formula, system, functional, remark, result
OH-terminated α-cristobalite SiO2(101) bearing 4.9 single Si–OH groups per square nanometer, "N atom (in C4H11NSi; bonded to 2 C and Si; accepting an H bond from O) of the adsorbed product of the step O-SiH2(NEt2)* + H → O-SiH(NEt2)* + H2 (earlier: SiH2(NEt2)2 binds at O-H and loses NEt2 as HNEt2), 0.61 nm⁻² coverage", r2SCAN+rVV10, the product may have lower forms, "d_N-C 1.48 Å; d_N-Si 1.75 Å; accepted H-bond length (H···acceptor, O donor) 1.72 Å; height along the surface normal, measured from the adsorbate-free slab's topmost heavy atom 1.8 Å"
amorphous HfO2 surface with OH at an areal density of 6.7 nm⁻², "N atom (bonded to 2 C and Si) of intact adsorbed SiH3(NiPr2), 0.84 nm⁻² coverage", r2SCAN+rVV10, "one small patch, and a learned potential made the glass", "d_N-C 1.47 Å; d_N-Si 1.71 Å; height along the surface normal, measured from the adsorbate-free slab's topmost heavy atom 0.4 Å"
hydroxylated α-Al2O3(0001) surface with 15.3 bridging OH groups per nm², "N atom (in C10H24MoN3; bonded to C and Mo; accepting an H bond from O; one of 2 alike) of the adsorbed product of the step O-H* + Mo(NtBu)2(NMe2)2 → O-Mo(NtBu)2(NMe2)* + HNMe2, 0.73 nm⁻² coverage", r2SCAN+rVV10, the product may have lower forms, "d_N-C 1.44 Å; d_N-Mo 1.76 Å; accepted H-bond length (H···acceptor, O donor) 2.13 Å; height along the surface normal, measured from the adsorbate-free slab's topmost heavy atom 2.7 Å"